Calculated properties

r²SCAN+rVV10//rev-vdW-DF2 run on Al(CH3) overlayer on Ir(211), 1.09 nm² cell (remark: not checked against measurements) finished: mean formation energy per adsorbate at 0.9 per nm², against Al(s), CH4(g) and H2(g) = -2.53 eV, mean formation energy per adsorbate at 2.7 per nm², against Al(s), CH4(g) and H2(g) = -2.55 eV, mean formation energy per adsorbate at 3.7 per nm², against Al(s), CH4(g) and H2(g) = -2.47 eV, mean formation energy per adsorbate at 5.5 per nm², against Al(s), CH4(g) and H2(g) = -2.17 eV, mean formation energy per adsorbate at 6.4 per nm², against Al(s), CH4(g) and H2(g) = -2.09 eV, mean formation energy per adsorbate at 8.2 per nm², against Al(s), CH4(g) and H2(g) = -1.93 eV
r²SCAN+rVV10//rev-vdW-DF2 run on cyclopentadienyl adsorbates on ruthenium (10-11), 1.59 nm² cell (remark: not checked against measurements) finished: E_f per adsorbate at 0.6 nm⁻² (average, referenced to CH4(g) and H2(g)) = 3.66 eV, E_f per adsorbate at 1.3 nm⁻² (average, referenced to CH4(g) and H2(g)) = 3.75 eV, E_f per adsorbate at 1.9 nm⁻² (average, referenced to CH4(g) and H2(g)) = 3.88 eV, E_f per adsorbate at 2.5 nm⁻² (average, referenced to CH4(g) and H2(g)) = 3.96 eV, E_f per adsorbate at 3.2 nm⁻² (average, referenced to CH4(g) and H2(g)) = 4.20 eV, E_f per adsorbate at 3.8 nm⁻² (average, referenced to CH4(g) and H2(g)) = 4.43 eV
r²SCAN+rVV10//rev-vdW-DF2 run on BH overlayer on Rh(211), 1.07 nm² cell (remark: the slab's lower magnetic state isn't used) finished: E_f per adsorbate at 20.6 nm⁻² (average, referenced to BH3(g) and H2(g)) = -1.78 eV, E_f per adsorbate at 22.5 nm⁻² (average, referenced to BH3(g) and H2(g)) = -1.69 eV
optB88-vdW//rev-vdW-DF2 run on an adlayer of CH3O on Co(0001), 0.85 nm² cell (remark: not checked against measurements; a forced packing, past saturation) finished: adsorbate formation energy, averaged over all adsorbates at 11.8/nm², with respect to CH4(g), H2O(g) and H2(g) = 1.14 eV
RPBE//rev-vdW-DF2 run on CH3O overlayer on Mo(321), 1.11 nm² cell finished: adsorbate formation energy, averaged over all adsorbates at 11.7/nm², with respect to CH4(g), H2O(g) and H2(g) = 1.12 eV
RPBE//rev-vdW-DF2 run on adlayer of SiCl on Si-terminated PtSi(011) (axes b < a < c), 1.58 nm² cell (remark: not checked against measurements; the surface itself rearranges) finished: adsorbate formation energy, averaged over all adsorbates at 7.6/nm², with respect to SiH4(g), HCl(g) and H2(g) = -0.66 eV
optB88-vdW//rev-vdW-DF2 run on CHC/t-MoSi2(112), Si-terminated surface, 1.24 nm² cell (remark: not checked against measurements; the surface itself rearranges) finished: E_f per adsorbate at 0.8 nm⁻² (average, referenced to CH4(g) and H2(g)) = 2.39 eV, E_f per adsorbate at 2.4 nm⁻² (average, referenced to CH4(g) and H2(g)) = 2.55 eV, E_f per adsorbate at 4.8 nm⁻² (average, referenced to CH4(g) and H2(g)) = 2.86 eV, E_f per adsorbate at 5.6 nm⁻² (average, referenced to CH4(g) and H2(g)) = 2.86 eV, E_f per adsorbate at 7.3 nm⁻² (average, referenced to CH4(g) and H2(g)) = 2.99 eV, E_f per adsorbate at 8.1 nm⁻² (average, referenced to CH4(g) and H2(g)) = 3.05 eV
RPBE//rev-vdW-DF2 run on (100) facet of CoSi, Co/Si-terminated, with adsorbed CH3O, 1.17 nm² cell (remark: not checked against measurements; the surface itself rearranges) finished: adsorbate formation energy, averaged over all adsorbates at 6.8/nm², with respect to CH4(g), H2O(g) and H2(g) = 1.15 eV
rev-vdW-DF2 run on layer of adsorbed SiH on silicon-terminated NbSi2 (10-12), 1.53 nm² cell (remark: not checked against measurements; the surface itself rearranges) finished: E_f per adsorbate at 11.7 nm⁻² (average, referenced to SiH4(g) and H2(g)) = -0.35 eV, E_f per adsorbate at 13.7 nm⁻² (average, referenced to SiH4(g) and H2(g)) = -0.23 eV, E_f per adsorbate at 14.3 nm⁻² (average, referenced to SiH4(g) and H2(g)) = -0.17 eV
RPBE//rev-vdW-DF2 run on adsorbed layer of chlorine atoms on the Si termination of C49-TiSi2(021) (lattice constants a < c < b), 1.36 nm² cell (remark: not checked against measurements) finished: E_form per adsorbate (mean, 0.7 nm⁻², Cl2(g) reference) = -1.94 eV, E_form per adsorbate (mean, 3.7 nm⁻², Cl2(g) reference) = -1.88 eV, E_form per adsorbate (mean, 5.2 nm⁻², Cl2(g) reference) = -1.86 eV, E_form per adsorbate (mean, 7.4 nm⁻², Cl2(g) reference) = -1.77 eV
r²SCAN+rVV10//rev-vdW-DF2 run on layer of adsorbed CHC on silicon-terminated NiSi2 (111), 1.15 nm² cell (remark: not checked against measurements; the surface itself rearranges; at best metastable in rev-vdW-DF2; lies above a mixture of thinner and denser layers in rev-vdW-DF2) finished: E_f per adsorbate at 11.3 nm⁻² (average, referenced to CH4(g) and H2(g)) = 4.26 eV
r²SCAN+rVV10//rev-vdW-DF2 run on layer of adsorbed CHC on aluminum-terminated Al3Ti (110), 1.4 nm² cell (remark: not checked against measurements; the surface itself rearranges) finished: E_f per adsorbate at 4.3 nm⁻² (average, referenced to CH4(g) and H2(g)) = 3.18 eV, E_f per adsorbate at 5.0 nm⁻² (average, referenced to CH4(g) and H2(g)) = 3.20 eV, E_f per adsorbate at 5.7 nm⁻² (average, referenced to CH4(g) and H2(g)) = 3.29 eV, E_f per adsorbate at 7.1 nm⁻² (average, referenced to CH4(g) and H2(g)) = 3.38 eV
rev-vdW-DF2 run on (110) facet of RhAl, Al/Rh-terminated, with adsorbed Al(CH3), 1.01 nm² cell (remark: not checked against measurements) finished: mean formation energy per adsorbate at 1.0 per nm², against Al(s), CH4(g) and H2(g) = -0.95 eV, mean formation energy per adsorbate at 2.0 per nm², against Al(s), CH4(g) and H2(g) = -0.96 eV, mean formation energy per adsorbate at 4.0 per nm², against Al(s), CH4(g) and H2(g) = -0.96 eV, mean formation energy per adsorbate at 5.9 per nm², against Al(s), CH4(g) and H2(g) = -0.89 eV, mean formation energy per adsorbate at 6.9 per nm², against Al(s), CH4(g) and H2(g) = -0.77 eV, mean formation energy per adsorbate at 7.9 per nm², against Al(s), CH4(g) and H2(g) = -0.67 eV
rev-vdW-DF2 run on layer of surface-bound CN on (010)-oriented NiSi with nickel–silicon termination (unit cell with b < a < c), 1.16 nm² cell (remark: not checked against measurements; the surface itself rearranges; may be far too high, as forms that rebuild the surface were set aside) finished: adsorbate formation energy, averaged over all adsorbates at 13.9/nm², with respect to CH4(g), NH3(g) and H2(g) = 2.96 eV
rev-vdW-DF2 run on Cp overlayer on the mixed Al/Ni-terminated (110) face of NiAl, 1.64 nm² cell (remark: not checked against measurements) finished: E_f per adsorbate at 0.6 nm⁻² (average, referenced to CH4(g) and H2(g)) = 5.39 eV, E_f per adsorbate at 1.2 nm⁻² (average, referenced to CH4(g) and H2(g)) = 5.44 eV, E_f per adsorbate at 1.8 nm⁻² (average, referenced to CH4(g) and H2(g)) = 5.48 eV, E_f per adsorbate at 2.4 nm⁻² (average, referenced to CH4(g) and H2(g)) = 5.52 eV, E_f per adsorbate at 3.0 nm⁻² (average, referenced to CH4(g) and H2(g)) = 5.63 eV, E_f per adsorbate at 4.3 nm⁻² (average, referenced to CH4(g) and H2(g)) = 5.78 eV
rev-vdW-DF2 run on an adlayer of atomic Cl on Cu(111), 0.9 nm² cell finished: E_form per adsorbate (mean, 1.1 nm⁻², Cl2(g) reference) = -1.97 eV, E_form per adsorbate (mean, 3.3 nm⁻², Cl2(g) reference) = -1.98 eV, E_form per adsorbate (mean, 4.4 nm⁻², Cl2(g) reference) = -1.99 eV, E_form per adsorbate (mean, 5.5 nm⁻², Cl2(g) reference) = -1.98 eV, E_form per adsorbate (mean, 6.7 nm⁻², Cl2(g) reference) = -1.95 eV, E_form per adsorbate (mean, 7.8 nm⁻², Cl2(g) reference) = -1.89 eV